* hafnium titanate (Pmn21, orthorhombic), +3% strain applied along the [010] axis: RPBE calculated band gap 3.4 eV [lab value: HfTiO4 (orthorhombic, Pbcn): optical gap 3.42 eV (film, annealed, indirect allowed transition, XPS Hf:Ti 0.38:0.62, optical absorption)]
* GeBiSbTe4, 2D sheet, biaxial in-plane strain ε = +1.2%: LDA (remark: doubtful: the gap is so narrow that the bands may be crossed or inverted) calculated band gap 0.1 eV
* Au5Sb (R32, rhombohedral), under biaxial strain of +1.6% in the (0001) plane, other dimensions fixed: WC calculated band gap 0.0 eV
* InAlAsBi (Pmm2, orthorhombic), in the InAlAsSb lattice: SCAN calculated band gap 0.0 eV
* B2AlP2As (P3m1, trigonal): revPBE calculated band gap 0.7 eV
* SnCdSSe, 2D sheet: HSEsol calculated band gap 1.0 eV
* ThCr2Si2-type PrCo2Si2, +0.8% equibiaxial strain in (001): PBE calculated band gap 0.0 eV
* Cu2ZnSnS4 (I-4): PBE+D3(BJ) calculated band gap 0.2 eV
* LiBiMoO6 (Imma): HSE06@PBE calculated band gap 2.8 eV
* Ta4MoC5 (R-3m, rhombohedral), +1.5% equibiaxial strain in (10-10): PBEsol calculated band gap 0.0 eV
* PtPdGeSi (Pmn21), on the lattice of PtNiGeSi: rev-vdW-DF2 calculated band gap 0.0 eV
* BaPbSn2O6 (P4/mmm, tetragonal), P4/mmm site ordering, fraction of unlike pairs = 67%: PBE calculated band gap 0.7 eV
* ReMoO6 (P4/nmm, tetragonal), -1.5% equibiaxial strain in (001): PBEsol calculated band gap 0.0 eV
* strontium oxide (P4/nmm, tetragonal): HSE06 calculated band gap 4.6 eV [lab value: SrO (Fm-3m): band gap 5.8 eV]
* LiBiTi2O6 (R3): PBEsol calculated band gap 2.6 eV
* 15R-ZnS (R3m), -3.6% uniaxial strain along [11-20]: PBEsol calculated band gap 2.0 eV [lab value: unstrained ZnS (phase not stated): band gap 3.6 eV (300 K)]
* YSc2In2N5 (R3m), +2% biaxial strain in the (0001) plane: LDA calculated band gap 1.2 eV
* cobalt(II) selenide (P63/mmc, hexagonal), external pressure of 3 GPa: PBE calculated band gap 0.0 eV
* InB3N3As (Pmm2, orthorhombic): HSE06 calculated band gap 0.0 eV
* Mg3H4O5 (P-3m1), -2% uniaxial strain along [1-100]: rev-vdW-DF2 calculated band gap 3.9 eV
* copper gallium oxide (I4mm, tetragonal): LDA calculated band gap 0.0 eV [lab value: CuGaO2 (delafossite): optical gap 3.6 eV (direct absorption edge)]
* LaTeCl (P4/nmm, tetragonal), -3.6% strain applied along the [110] axis: GW (G0W0@PBE) calculated band gap 1.2 eV
* MnFe3Pt2Co2 (Pmmm, orthorhombic): PBEsol calculated band gap 0.0 eV
* ruthenium tetroxide (C2/c, monoclinic), +1.6% strain applied along the [001] axis: rev-vdW-DF2 calculated band gap 2.3 eV